Simulation summary

When substitutional Co on the Hf site in m-HfO2 (charge +2, spin 3/2, about C1 symmetry, nucleus: Hf with 7 O at 2.02 to 2.30 Å, 3.85 Å from the atom with the most spin) is calculated with PBEsol on HSE06 geometries (remark: hardly checked against measurements for such a metal; a lower, rearranged state exists; the ground state is unsure; another electronic state than HSE06's; the isotropic part lacks core polarization), the isotropic ¹⁷⁷Hf hyperfine coupling a is -6.42 MHz and the axial ¹⁷⁷Hf hyperfine coupling b (A∥ = a + 2b) is -0.25 MHz.